## KTaF6 in Fm-3m
PBEsol results
remark: without LO-TO splitting
maximum zone-center phonon frequency (no LO-TO splitting): 688 cm^-1

## rhombohedral ordered In0.5Al0.5TiSb2 in R3m
SevenNet-0 (machine-learned potential) results
remark: without LO-TO splitting
maximum zone-center phonon frequency (no LO-TO splitting): 275 cm^-1

## Ca2AuO2Br in R-3m, -3% biaxial strain in the (0001) plane
PBEsol results
remark: without LO-TO splitting
maximum zone-center phonon frequency (no LO-TO splitting): 606 cm^-1

## HfNbFe in Imma, on the lattice of TaNbFe
HSE06 results
remark: without LO-TO splitting
maximum zone-center phonon frequency (no LO-TO splitting): 355 cm^-1

## arsenopyrite-type iridium pernitride
PBEsol results
remark: without LO-TO splitting
maximum zone-center phonon frequency (no LO-TO splitting): 882 cm^-1

## tetragonal ZrTa3Cr8 in P-4m2
PBEsol results
remark: without LO-TO splitting
maximum zone-center phonon frequency (no LO-TO splitting): 409 cm^-1

## orthorhombic ordered Ba0.5Sr0.5Ag2 in Immm
r2SCAN results
remark: without LO-TO splitting
maximum zone-center phonon frequency (no LO-TO splitting): 140 cm^-1

## rhombohedral Sc3In2Al2N7 in R-3m
PET-OMat-S (machine-learned potential) results
remark: without LO-TO splitting
maximum zone-center phonon frequency (no LO-TO splitting): 651 cm^-1

## tetragonal NaLiRaSnSe4 in I-4, [001] axis strained by +3.6%, remaining dimensions unchanged
PBEsol results
remark: without LO-TO splitting
maximum zone-center phonon frequency (no LO-TO splitting): 326 cm^-1

## tetragonal CdCN2 (cadmium cyanamide) in I-42d
PET-OMAD-S+D3(BJ) (machine-learned potential) results
remark: doubtful: it relaxed to a cell whose proportions differ from the given one's by over 8%; without LO-TO splitting
maximum zone-center phonon frequency (no LO-TO splitting): 2077 cm^-1

## monoclinic Ag3In2GaO6 in C2/m
r2SCAN results
remark: without LO-TO splitting
maximum zone-center phonon frequency (no LO-TO splitting): 632 cm^-1

## Ga4NP2As in Cm, -1.2% biaxial strain in the (001) plane
GFN1-xTB (tight binding) results
remark: without LO-TO splitting
maximum zone-center phonon frequency (no LO-TO splitting): 398 cm^-1

## trigonal SrMn2Sb2 in P-3m1, (0001) plane strained biaxially by -1%
r2SCAN results
remark: not the ground state; doubtful: it relaxed to a cell whose proportions differ from the given one's by over 8%; without LO-TO splitting
maximum zone-center phonon frequency (no LO-TO splitting): 179 cm^-1

## orthorhombic KNa2P in Pmmn, (001) plane strained biaxially by +1.5%
HSE06 results
remark: without LO-TO splitting
maximum zone-center phonon frequency (no LO-TO splitting): 231 cm^-1

## tetragonal ZnRh2NiC in P4/mmm
PBEsol results
remark: without LO-TO splitting
maximum zone-center phonon frequency (no LO-TO splitting): 618 cm^-1

## rhombohedral ordered GaP0.5Sb0.5 in R3m, (0001) plane strained biaxially by -1.2%
PBEsol results
remark: without LO-TO splitting
maximum zone-center phonon frequency (no LO-TO splitting): 354 cm^-1

## tetragonal FePdCu2 in P4mm, [100] axis strained by +2%, remaining dimensions unchanged
EAM (force field) results
remark: without LO-TO splitting
maximum zone-center phonon frequency (no LO-TO splitting): 251 cm^-1

## tetragonal BaAl2Te4 in I422
r2SCAN results
remark: without LO-TO splitting
maximum zone-center phonon frequency (no LO-TO splitting): 353 cm^-1

## monoclinic K2TlInO4 in P2/m
r2SCAN results
remark: without LO-TO splitting
maximum zone-center phonon frequency (no LO-TO splitting): 472 cm^-1

## rhombohedral Ba2BiI in R-3m
SG4 results
remark: without LO-TO splitting
maximum zone-center phonon frequency (no LO-TO splitting): 102 cm^-1

## NiCu3 in Pm-3m, on the lattice of NiPt3
MACE-MPA-0 (machine-learned potential) results
remark: without LO-TO splitting
maximum zone-center phonon frequency (no LO-TO splitting): 131 cm^-1

## orthorhombic NbPSe in Immm
optB88-vdW results
remark: without LO-TO splitting
maximum zone-center phonon frequency (no LO-TO splitting): 339 cm^-1

## monoclinic KICl in Cm
HISS results
remark: without LO-TO splitting
maximum zone-center phonon frequency (no LO-TO splitting): 314 cm^-1

## CuAl2-type In2Cu
r2SCAN results
remark: without LO-TO splitting
maximum zone-center phonon frequency (no LO-TO splitting): 166 cm^-1